Calculated properties

According to r2SCAN-D4/SMD//B3LYP-D4, aqueous-phase Ge–O bond scission by F⁻ in the Ge(OH)3-OSiH3 model cluster for the oxide of SiGe (3 further explicit waters, etchant at 1 mol/L, associative path) (remark: this method missed its lab check; the change with temperature is unreliable) has a log10 of the Eyring rate per bond in s⁻¹ (80 °C, 1 mol/L of etchant) of 5.0.
At the r2SCAN with HSE06 band edges level, La_{C} in carbon (C) [#227] (in the growth that favours it most, with chemical potentials relative to the elements of -1.17 eV for La and 0.12 eV for C) (remark: not converged with the cell's size; not checked against measurements) shows a formation energy with Fermi level at valence band top (charge +1) of 19.73 eV, a formation energy with Fermi level at valence band top (charge 0) of 21.98 eV, a formation energy with Fermi level at valence band top (charge -1) of 24.89 eV and a formation energy with Fermi level in mid gap of 21.98 eV.
At the r2SCAN+rVV10 level, the band of the rock of CH3 bonded to Si (mixed with the antisymmetric Si-C stretch of CH3 bonded to Si; the 2nd highest in wavenumber of 3 such; 2 modes per cell) at the reacting site after the step Si-H* + SiMe3(NMe2) → Si-SiMe3* + HNMe2 on (110) face of silicon with one hydrogen atom chemisorbed on each outermost atom (1.3 nm² cell) (remark: not checked against measurements; this method's intensities are noisy on Si and Ge, and weak ones by twofold or more; the product may have lower forms) shows an infrared intensity (per cell, field normal to the surface) of 0.0 km/mol.
According to transition-state theory on rev-vdW-DF2//r2SCAN+rVV10, tricarbonyl(trimethylenemethane)ruthenium adsorbed on a full inhibitor layer of pyridine (bound by pyridine → pyridine*; 2.5 per nm²) on bare Ru(0001) surface (1.57 nm² cell, gas at 10 Pa) (remark: not checked against measurements; with estimated vibrations) has a log10 of the equilibrium fractional coverage by the intact molecule, ignoring reactions (250 °C) of -9.3.
At the HSE06 on r2SCAN geometries level, an O atom (bonded to 2 In and 2 Zn at 2.02 to 2.13 Å) in amorphous multicomponent oxide with In, Ga and Zn cations in a mole ratio of 5:1:3 (defect-free, quenched sample 3) (remark: such values missed their lab check; a learned potential made the glass) shows a quadrupole coupling C_Q of ¹⁷O of -2.74 MHz.
At the PBE0-D3(BJ) level, gaseous SiMe3(SiCl3) shows a dipole moment of 3.16 D, a HOMO energy of -7.87 eV, a calculated HOMO-LUMO gap of 7.48 eV, a zero-point energy of 308.0 kJ/mol, a standard entropy at 298 K of 474 J/(mol K) and a harmonic wavenumber of the strongest infrared band of 869 cm-1.
According to r2SCAN+rVV10//rev-vdW-DF2, H2O(ads) on Si-terminated MoSi2(112), tetragonal phase (remark: the same calculation in rev-vdW-DF2 missed its lab check) has an adsorption energy (negative if bound) of -0.56 eV.
At the scalar-relativistic r2SCAN level, an isolated system of one neutral sulfur atom and one neutral germanium atom (lowest electronic state found, spin-unrestricted) shows an expectation value of S² (1.1 Å apart) of 0.00, an expectation value of S² (1.2 Å apart) of 0.00, an expectation value of S² (1.3 Å apart) of 0.00, an expectation value of S² (1.4 Å apart) of 0.00, an expectation value of S² (1.5 Å apart) of 0.00 and an expectation value of S² (1.6 Å apart) of 0.00.
According to HSE06+rVV10 on r2SCAN+rVV10 geometries, an isolated Ca atom on unsupported graphene with a carbon divacancy (remark: not checked against measurements) has a barrier to pass through the sheet from where it lands of 3.52 eV.
At the HSE06 on r2SCAN geometries level, an O atom (bonded to 1 In, 1 Ga and 1 Zn; 3.93 Å from the defect) at an O vacancy (charge 0; the missing O was bonded to 2 In and 1 Zn; nearest metals In at 1.8 Å, In at 1.9 Å, Zn at 2.0 Å, Ga at 3.0 Å and Zn at 3.4 Å) in melt-quenched amorphous InGaZnO4 (quench rate 3 K/ps) (remark: such values missed their lab check; a learned potential made the glass) shows a quadrupole coupling C_Q of ¹⁷O of 4.46 MHz.
According to DFT (r2SCAN), H_i near the a-Al2O3/a-InGaZn4O7 interface (4.0 Å into the amorphous Al2O3 from interface 1, bonded to 1 O at charge +1, bonded to 2 Al at charge -1) (remark: one site in one model; one charge is only metastable; the same calculation in HSE06 missed its lab check) has a transition level above valence band of amorphous InGaZn4O7 (+1/-1) of 2.83 eV.
According to DFT (r2SCAN), the Σ27 (115)[1-10] symmetric tilt grain boundary in rock-salt HfN (remark: not checked against measurements) has a work of separation of 2.32 J/m².
At the r2SCAN+rVV10 level, HfO2:Co (Pca2₁, 3.12% cation-site substitution, 1.56% of O sites vacant for charge balance) (stress-free, one quasi-random Hf31CoO63 cell, uniform polarization reversal through the tetragonal structure) (remark: this method missed its lab check; real films switch at far lower fields) shows an intrinsic coercive field from the path's steepest slope (forward) of 16.3 MV/cm and an intrinsic coercive field from the path's steepest slope (backward) of 14.3 MV/cm.
At the ωB97M-V//r2SCAN+rVV10 level, the reaction [C2H3O2]* + Ti(NMe2)4 → NMe2* + [C2H3O2]Ti(NMe2)3 (Ti(NMe2)4 = tetrakis(dimethylamido)titanium) at a full inhibitor layer of acetic acid (bound by AcOH + OH* → C2H3O2* + H2O; 3.4 per nm²) on amorphous SiO2 with 4.1 OH per nm² (1.45 nm² cell) (remark: not checked against measurements; one patch of a glass that a learned potential made; the slab has a lower form) shows a reaction energy (from the separated reactants to the adsorbed products) of -0.33 eV.
According to HSE06 ΔSCF on r2SCAN geometries, C on O's site next to Si on Zr's site in monoclinic ZrO2 [P21/c] (charge -2, on the O site with 4 Zr at 2.15 to 2.27 Å, atom: Zr with 6 O at 2.13 to 2.27 Å and 1 C at 2.25 Å, 2.3 Å from the defect) (remark: such values missed their lab check, which had only other elements) has a core-level Zr 3d binding-energy shift (relative to the perfect crystal) of -1.33 eV.
At the DFT-LDA level, anatase TiO2 with 4 interstitial H and 1 Ti vacancy in 16 formula units (lowest arrangement found, stress-free, space group P-4, the ideal anatase cell's axes a ≤ b, single domain at 0 K and fixed strain) (remark: the same calculation in r2SCAN+rVV10 missed its lab check) shows a permittivity between fields of ±1 MV/cm (along b) of 51.6, a polarization induced by 1 MV/cm (along b) of 4.48 μC/cm² and an energy density stored at 1 MV/cm (along b) of 2.23 J/cm³.
According to rev-vdW-DF2//r2SCAN+rVV10, the reaction N-H* + RuO4 → N-RuO3(OH)* on NH-functionalized TiN(111) with all sites of the next N plane taken by NH (0.93 nm² cell) (remark: not checked against measurements; a structure isn't fully relaxed; other bonds change too) has a reaction energy (from the separated reactants to the adsorbed products, with the surface annealed) of -2.21 eV.
At the DFT (r2SCAN) level, t-ZrO2:Ba (P42/nmc) with 6.25% Ba on the cation sublattice and 3.12% charge-compensating V_O on the O sublattice (clamped to the polar phase's (111) plane at 0% biaxial strain, in its own lowest orientation, one quasi-random Zr30Ba2O62 cell) (remark: not checked against measurements; the tetragonal cell is distorted, and is tetragonal only on average) shows a mean optical permittivity of 4.99.
At the DFT (r2SCAN) level, B_{Hf} in hafnium zirconate (HfZrO4) [#2] (an ordered alloy) shows a unpaired electrons (charge +3) of 0.0, a unpaired electrons (charge 0) of 1 and a unpaired electrons (charge -1) of 0.0.
At the ωB97X-D3(BJ) level, the transition state of the gas-phase oxidative addition Ir(acac)(cod) + HCl → IrH(acac)(cod)Cl (singlet path; acac: acetylacetonate, cod: 1,5-cyclooctadiene) shows a Cl-H distance (breaking bond) of 1.65 Å, a Cl-H Mayer bond order (breaking bond) of 0.38, a Ir-Cl distance (forming bond) of 2.63 Å, a Ir-Cl Mayer bond order (forming bond) of 0.48, a Ir-H distance (forming bond) of 1.63 Å and a Ir-H Mayer bond order (forming bond) of 0.54.
According to B2GP-PLYP-D3(BJ)//ωB97X-D3(BJ), the gas-phase dissociative electron attachment e⁻ + Zr(MeCp)Me → Zr(MeCp) + CH3⁻ (remark: not checked against measurements; a ground state's spin is unsure; an electronic state is unsure) has a thermochemical threshold energy at 0 K of 3.35 eV.
At the HSE06//r2SCAN+rVV10 level, the removal of one surface atom as AlCl3(g) on AlN(10-10), with one NH2 on each top Al and one H on each top N, after adsorbing 6.5 HCl per nm² (0.93 nm² cell) (remark: not checked against measurements; an upper bound) shows a removal energy (at the easiest site found, with any ligands taken from the surface) of 5.54 eV.
According to DFT (r2SCAN), Lu-doped wurtzite AlN with Lu on 33.3% of cation sites ((0001) film at +3% biaxial strain, one quasi-random Al32Lu16N48 cell, single domain) (remark: the same calculation in r2SCAN+rVV10 missed its lab check) has a piezoelectric constant d33,f of a clamped film (along its normal) of 15.43 pm/V.
According to r2SCAN+rVV10, an inhibitor layer of (dimethylamino)trimethylsilane (bound by SiMe3(NMe2) → SiC5H14N* + ½ H2) on bare Mo(110) surface (1.54 nm² cell) (remark: this method missed its lab check on layers' densities and losses) has a reaction energy per added molecule (from 0 to 0.7 per nm²) of -1.64 eV, a reaction energy per added molecule (from 0.7 to 1.3 per nm²) of -1.38 eV, a reaction energy per added molecule (from 1.3 to 2 per nm²) of -1.20 eV and a reaction energy per added molecule (from 2 to 2.6 per nm²) of -0.46 eV.
According to RPBE on r2SCAN+rVV10 geometries, one Ru atom on free-standing pristine graphene sheet under 6% biaxial tension (remark: not checked against measurements) has a barrier to pass through the sheet from where it lands of 4.28 eV.
At the r2SCAN+rVV10//rev-vdW-DF2 level, solid Tm(C2H12B2N)3(thf) (C2H12B2N has SMILES [BH3-][N+]([BH3-])(C)C) (molecular crystal, space group P21/c, 4 formula units per primitive cell) (remark: the same calculation in rev-vdW-DF2 missed its lab check on differences between like compounds) shows a static sublimation energy (no vibrations) of 153.5 kJ/mol and a sublimation enthalpy at 298 K (estimated as the static energy minus 2RT) of 148.5 kJ/mol.
At the LAK + Boltzmann transport level, fcc Rh(110) roughened by 0.5 monolayer of its own atoms on random lattice sites (mean of 2 samples, 123 Å² surface cell) (remark: the same calculation in r2SCAN missed its lab check) shows a diffuseness 1 - p of electron scattering (share of drift momentum lost, 0 if specular) of 0.835, an added resistivity times thickness per surface of a thick film (averaged over current directions) of 4.96 μΩ cm nm, an added resistivity times thickness per surface of a thick film (current along [1-10]) of 3.96 μΩ cm nm and an added resistivity times thickness per surface of a thick film (current along [001]) of 5.97 μΩ cm nm.
At the DFT (PBEsol) level, zinc blende Al0.83Sc0.17N doped with 2.08% Gd on the cation sites (stress-free, one quasi-random Al39Sc8GdN48 cell) (remark: not checked against measurements) shows a lattice constant a of 4.474 Å.
According to DD-PBE0 on HSE06 geometries, a vacancy of Ga next to a vacancy of N in wurtzite GaN [P63mc] (charge -1, spin 1/2, about C1 symmetry, nucleus: Ga with 4 N at 1.95 Å, 3.49 Å from the atom with the most spin) has a quadrupole coupling eQVzz/h of ⁶⁹Ga of 1.68 MHz and a net spin on the atom (in its Voronoi cell) of -0.001 electrons.
At the HSE06 ΔSCF on r2SCAN+rVV10 geometries level, a Cl atom (bonded to Al of the surface) of reacted NbCl5 (split into Cl4Nb (on Al and O) and Cl (on Al)) on pristine α-Al2O3(0001) (coverage 0.73 per nm²) (remark: not checked against measurements; other products may be lower) shows a core-level Cl 2p3/2 binding-energy shift (relative to Cl bonded to Nb in gaseous NbCl5, the mean over its unlike such atoms) of -2.94 eV.
According to DFT (r2SCAN), a Zn atom (bonded to 4 O; 3.92 Å from the defect) at an O vacancy (charge +2; the missing O was bonded to 4 Zn; nearest metals Zn at 2.1 Å, Zn at 2.5 Å, Zn at 2.6 Å, Zn at 2.7 Å and Zn at 3.7 Å) in amorphous In-Zn oxide (In:Zn = 1:5) (remark: such values missed their lab check; a learned potential made the glass; includes a lasting rearrangement of the glass) has a quadrupole coupling C_Q of ⁶⁷Zn of -19.8 MHz and a field-gradient asymmetry η of 0.44.
At the rev-vdW-DF2 level, *AlI2 → *AlI + *I on theta-CuAl2(001) (Al-terminated) (remark: this method missed its lab check) shows an activation barrier from the adsorbed reactant of 0.27 eV.